First-principles data

compound	symmetry	system	method	remark	electron effective mass [m_e]
Sc2Hf2O7	C2/m	-	SCAN	-	0.59
CsMgAs	P4/nmm, #129	-	DFT (r2SCAN)	-	0.42
SrCd$_{2}$As$_{2}$O$_{8}$	R-3, #148	-	DFT-PBEsol	-	0.28
AlGeTe$_{3}$	P-31m, #162	-	optB86b-vdW	doubtful	0.10
CsGeSbCl$_{6}$	P312, #149	-	DFT (LDA)	-	0.77
InScAl3Sb5	Imm2	-	TM	doubtful	1.16
ordered Mg$_{0.75}$Hg$_{0.25}$S	Cmmm, #65	-	PBEsol+D3(BJ)	-	0.23
Cs$_{2}$TlInTe$_{2}$	Pm, #6	1 + 1 superlattice	DFT-PBEsol	doubtful: two programs disagree under PBEsol	1.37
LiSrRhF$_{6}$	P312, #149	-	DFT-PBEsol	doubtful	5.87
Mg$_{2}$PbS$_{3}$	P-3m1, #164	-	DFT-PBEsol	-	0.37
AlNbO$_{4}$	Cmmm, #65	-	SCAN	-	0.92
HgMgZnS$_{3}$	Cm, #8	-	DFT (LDA)	-	0.11
RbGaGeCl$_{6}$	P312, #149	-	DFT (LDA)	-	0.86
In$_{2}$SSe$_{2}$	R-3m, #166	-	DFT (r2SCAN)	-	0.27
YAgS2	P3m1	-	rMGGAC	-	0.95
GaGeO3	P-31m	-	HLE16	-	0.31